DFT results

Ca2BiO6As(130) slab (space group Cmc2_1, no. 36), CaO termination above O / DFT-r2SCAN / calculated surface gap: 3.33 eV
AgRb2AsS4(001) slab (space group P-1, no. 2), S termination above Rb / r2SCAN+rVV10 / calculated surface gap: 1.88 eV
Fe10O11(100) slab (space group P-1, no. 2), O termination above Fe and FeO / r2SCAN+U / calculated surface gap: 0.95 eV
Nd(HCO2)3(11-20) slab (space group R3m, no. 160), O termination above H, C and O / DFT-r2SCAN (remark: 4f levels left out) / calculated surface gap: 4.73 eV
triclinic WO3 (space group P-1), (100) surface, ending in half a plane of O over O and W / DFT-r2SCAN / calculated surface gap: 1.83 eV
MoInO4(01-12) slab (space group P-3m1, no. 164), 2 O termination above O / r2SCAN+U / calculated surface gap: 2.33 eV
Sr6FeC2N7(010) slab (space group P2_12_12, no. 18), a half layer of N termination above C, N, Sr, Sr, SrN, FeN, SrN, Sr, Sr, N, C, 2 N and C / DFT-r2SCAN / calculated surface gap: 0.36 eV
CdCl2-type NiI2(0001) slab, I termination above Ni / r2SCAN+U+rVV10 / calculated surface gap: 1.63 eV
ordered Ga0.25Al0.75Sb(210) slab (space group P-43m, no. 215), a half layer of GaAl termination above 2 Sb / r2SCAN+rVV10 / calculated surface gap: 0.77 eV
Al2Fe(001) slab (space group Fddd, no. 70), Al2Fe termination above Al2Fe / DFT-r2SCAN / calculated surface gap: 0.00 eV
AlOCl(010) slab (space group Pca2_1, no. 29), Cl termination above Al / r2SCAN+rVV10 / calculated surface gap: 4.77 eV
Cr2GaKO8(100) slab (space group C2/m, no. 12), O termination above O and Cr / DFT-r2SCAN / calculated surface gap: 2.10 eV
ordered Mg0.2Hg0.8S(11-20) slab (space group P3m1, no. 156), MgHg4S5 termination above MgHg4S5 / r2SCAN+rVV10 / calculated surface gap: 0.18 eV
LuPS4(100) slab (space group P2_1/c, no. 14), S termination above S and S / r2SCAN+rVV10 / calculated surface gap: 2.41 eV
ZrP2S8(001) slab (space group P-4n2, no. 118), a half layer of S termination above P / r2SCAN+rVV10 / calculated surface gap: 1.60 eV
SnV4S8 (space group F-43m), (100) surface, ending in 2 S over 2 S and 2 V / DFT-r2SCAN / calculated surface gap: 0.24 eV
Tl5Se2I(112) slab (space group I4/mcm, no. 140), a half layer of Tl termination above Tl / r2SCAN+rVV10 / calculated surface gap: 0.91 eV
Sc3YO6(201) slab (space group Ia-3, no. 206), O termination above ScO, Sc and 4 O / DFT-r2SCAN / calculated surface gap: 3.28 eV
CaP4 (space group P21/c), (001) surface, ending in half a plane of Ca over P / DFT-r2SCAN / calculated surface gap: 0.00 eV
BiBaO2I(110) slab (space group Cmcm, no. 63), Ba termination above I / DFT-r2SCAN / calculated surface gap: 3.43 eV
CuBi2KS4(100) slab (space group Cmc2_1, no. 36), a half layer of CuBi2KS4 termination above CuBi2KS4 / DFT-r2SCAN / calculated surface gap: 0.88 eV
TeO3(010) slab (space group Pnna, no. 52), a half layer of O termination above O and Te / DFT-r2SCAN / calculated surface gap: 1.24 eV
normal spinel In2MgO4(100) slab, a half layer of Mg termination above In2O4 / DFT-r2SCAN / calculated surface gap: 2.15 eV
Mg5ZnO6 (space group C2/m), (131) surface, ending in Mg5ZnO6 over Mg5ZnO6 / DFT-r2SCAN / calculated surface gap: 3.70 eV
NaDySe2 (space group R-3m), (10-11) surface, ending in half a plane of Na over Se / r2SCAN+rVV10 (remark: 4f levels left out) / calculated surface gap: 2.17 eV
ordered In0.75Al0.25As(100) slab (space group P-43m, no. 215), a half layer of In termination above 2 As / r2SCAN+rVV10 / calculated surface gap: 0.75 eV
K2CdSbS4H(010) slab (space group P-1, no. 2), K termination above K and S / r2SCAN+rVV10 / calculated surface gap: 3.06 eV
BiCuPdS3 (space group P212121), (100) surface, ending in Bi over half a plane of S, Bi, Cu, 2 Pd, Cu and 6 S / DFT-r2SCAN / calculated surface gap: 0.66 eV
Mn2GeS4 (space group Pnma), (110) surface, ending in half a plane of Mn over 2 S, GeS2, Mn, half a plane of Mn and Mn / DFT-r2SCAN / calculated surface gap: 0.66 eV
BaSrAg2P2 (space group P-3m1), (10-12) surface, ending in P over Ag / r2SCAN+rVV10 / calculated surface gap: 0.37 eV
Al4Sb3As (space group P-43m), (100) surface, ending in half a plane of Sb over 2 Al / r2SCAN+rVV10 / calculated surface gap: 1.00 eV
hexagonal GaTe (space group P63/mmc), (0001) surface, ending in Te over Ga / r2SCAN+rVV10 / calculated surface gap: 0.50 eV